{"compound": "α-cristobalite SiO₂(101) with 4.9 single Si-OH groups per nm²", "system": "reaction Hf-O-H* + InMe3 → Hf-O-InMe2* + CH4 (next cycle's ligand exchange; following O-H* + HfCl4 → O-HfCl3* + HCl and then O-HfCl3* + H2O → O-HfCl2(OH)* + HCl and then O-HfCl2(OH)* + H2O → O-HfCl(OH)2* + HCl and then O-HfCl(OH)2* + H2O → O-Hf(OH)3* + HCl; the grafted Hf is bonded to one O and one OH of the surface), in-plane supercell area 1.63 nm²", "method": "r2SCAN+rVV10", "d(H–C) at the TS (bond formed) [Å]": 1.47, "d(In–O) at the TS (bond formed) [Å]": 2.33, "d(O–H) at the TS (bond cleaved) [Å]": 1.17, "d(In–C) at the TS (bond cleaved) [Å]": 2.40, "lower bound on the imaginary vibrational wavenumber of the transition state [1/cm]": 1096}